When the gas-phase dissociative ionization e⁻ + PCl2(NEtMe) → PCl2 + NEtMe⁺ (rearranged) + 2 e⁻ is calculated with CCSD(T)//ωB97X-D3(BJ) (remark: not checked against measurements), the 0 K thermochemical threshold energy is 8.36 eV. When the ionizing collision of an electron with a free Ta(O)H molecule producing TaO + H⁺ + 2e is calculated with ωB97M-V//ωB97X-D3(BJ) (remark: not checked against measurements; a ground state's spin is unsure), the 0 K thermochemical threshold energy is 15.90 eV. We ran CCSD(T)//ωB97X-D3(BJ) on the gas-phase dissociative electron attachment e⁻ + SiH2(PH3) → SiH2⁻ + PH3 (remark: not checked against measurements) and found that its 0 K thermochemical threshold energy is -0.13 eV. When the gas-phase dissociative electron attachment e⁻ + SnEt2 → SnEt + C2H5⁻ is calculated with CCSD(T)//ωB97X-D3(BJ) (remark: not checked against measurements), the 0 K thermochemical threshold energy is 2.42 eV.